(100)-oriented orthorhombic CuY2Se surface (space group No. 63), d_slab = 11.6 Å
functional: DFT-PBEsol
surface energy: 1.29 J/m²

(100)-oriented tetragonal Ni6RhW surface (space group No. 139), d_slab = 3.6 Å
functional: SevenNet-l3i5 (machine-learned potential)
surface energy: 1.79 J/m²

(100)-oriented orthorhombic Pd4Ge surface (space group No. 65), d_slab = 6.0 Å
functional: DFT-PBEsol
surface energy: 1.54 J/m²

(100)-oriented tetragonal In3ZnBa surface (space group No. 107), d_slab = 4.7 Å
functional: DFT-r2SCAN
surface energy: 0.67 J/m²

(10-11)-oriented rhombohedral Cu2Sb3 surface (space group No. 167), d_slab = 8.4 Å
functional: DFT (LDA)
surface energy: 0.87 J/m²

NiSiSe (space group Pca21), (010) surface, 11.4 Å film
functional: DFT-HSE06
remark: doubtful: it includes the strain energy of another functional's geometry
surface energy: 0.56 J/m²

Pd4NiIn5 (space group P4/mmm), (110) surface, 6.8 Å film
functional: DFT (LDA)
remark: doubtful: it includes the strain energy of another functional's geometry
surface energy: 1.23 J/m²

eta-TiNi3 (space group P63/mmc), (0001) surface, 18.5 Å film
functional: LDA (VWN)
remark: doubtful: it includes the strain energy of another functional's geometry
surface energy: 2.57 J/m²

SrB2C2 (space group P4/mbm), (100) surface, 10.8 Å film
functional: r²SCAN+D3(BJ)-ATM+SOC
remark: doubtful: it includes the strain energy of another functional's geometry
surface energy: 2.02 J/m²

Ba3MnSb2O6 (space group P-3m1), (10-10) surface, 10.0 Å film
functional: CHGNet 0.3.0 (machine-learned potential)
surface energy: 0.39 J/m²

(100)-oriented tetragonal AgMgBa surface (space group No. 139), d_slab = 7.1 Å
functional: PET-OMAD-S (machine-learned potential)
surface energy: 0.51 J/m²

MoSiC2 (space group R3m), (11-20) surface, 7.7 Å film
functional: DFT-r2SCAN
surface energy: 1.97 J/m²

(100)-oriented tetragonal UGeTe surface (space group No. 139), d_slab = 4.1 Å
functional: DFT (LDA)
remark: doubtful: it includes the strain energy of another functional's geometry
surface energy: 1.20 J/m²

(0001)-oriented hexagonal GaZn2Rh surface (space group No. 194), d_slab = 11.9 Å
functional: GAM
remark: doubtful: it includes the strain energy of another functional's geometry
surface energy: 0.97 J/m²

(10-10)-oriented trigonal Zr6CN2 surface (space group No. 162), d_slab = 19.6 Å
functional: MACE-MPA-0 (machine-learned potential)
surface energy: 1.86 J/m²

(11-20)-oriented trigonal NbZnF6 surface (space group No. 149), d_slab = 7.5 Å
functional: SevenNet-0 (machine-learned potential)
surface energy: 0.66 J/m²